Calculated properties

According to HSE06, Cr_Ga in β-Ga2O3 (charge +2, spin 1/2, on the Ga site with 4 O at a mean 1.84 Å, about Cs symmetry, nucleus: Ga with 6 O at 1.91 to 2.14 Å, 3.4 Å from the atom with the most spin, mean of 2 alike) has a C_Q(⁶⁹Ga) of 24.2 MHz, a nuclear quadrupole coupling asymmetry η of 0.41 and a spin density integrated over the atom's Voronoi cell of 0.001 electrons.
According to PBEsol on HSE06 geometries, P_O in monoclinic InGaZnO4 (P2/m, monoclinic) (Ga and Zn ordered in rows, charge +2, spin 1/2, on the O site with 2 Ga and 2 Zn at a mean 2.03 Å, about C1 symmetry, nucleus: Ga with 4 O at 1.85 to 2.18 Å and 1 P at 2.32 Å, 2.32 Å from the atom with the most spin) (remark: this charge is never the stable one) has a C_Q(⁶⁹Ga) of 22.6 MHz and a spin density integrated over the atom's Voronoi cell of 0.025 electrons.
According to HSE06, a vacancy of N in wurtzite GaN (P63mc) (charge 0, spin 1/2, about Cs symmetry, nucleus: Ga with 4 N at 1.94 to 1.95 Å, 3.2 Å from the atom with the most spin) has a C_Q(⁶⁹Ga) of 2.94 MHz, a nuclear quadrupole coupling asymmetry η of 0.41, a spin density integrated over the atom's Voronoi cell of 0.011 electrons, a PAW-sphere s spin population of the atom of 0.003 electrons, a p-orbital spin population in the atom's PAW sphere of 0.006 electrons and an atomic d spin population ρ_d (PAW sphere) of 0.001 electrons.